At the DFT-r2SCAN level, lithium diffusion along the Σ5 (210)[001] symmetric tilt grain boundary in fcc rhodium (remark: this method missed its lab check) shows a segregation energy from the Rh lattice interior, most stable bulk site as reference (negative = stable segregation) of -0.21 eV. At the RPBE level, Mo diffusion along the coincident-site Rh(111)/Al2O3(0001) heterointerface (Al-terminated α-Al2O3) (3:1 surface unit cells, twist angle 30°, in-plane strain in Al2O3 of -2.2% and -2.2%) (remark: the same calculation in r2SCAN missed its lab check; an idealized interface; the cell's two interfaces act on each other across the thin layer) shows a segregation energy from the Rh lattice interior, most stable bulk site as reference (negative = stable segregation) of -0.28 eV. At the RPBE level, N diffusion along the coherent interface of Rh(111) with Ru(0001) (1:1 coincidence cell, rotation angle 0°, Ru strained by -0.6% and -0.6%) (remark: the same calculation in r2SCAN missed its lab check; an idealized interface) shows a segregation energy from the Rh lattice interior, most stable bulk site as reference (negative = stable segregation) of -0.13 eV. At the RPBE level, interfacial diffusion of P at the Rh(111)/α-quartz SiO2(0001) coincidence interface with O termination (13:4 surface unit cells, twist angle 13.9°, in-plane strain in SiO2 of -1.5% and -1.5%) (remark: the same calculation in r2SCAN missed its lab check; an idealized interface; metastable, as the host can rebuild around the defect) shows a segregation energy from the Rh lattice interior, most stable bulk site as reference (negative = stable segregation) of -1.60 eV.